## rhombohedral KLiNb2O6 (R3, no. 146)
DFT-HSE06 results
remark: doubtful: the cell and its end members may not have kept one structure
alloy formation enthalpy from the R3c parent compounds LiNbO3 and KNbO3: 49.67 meV atom⁻¹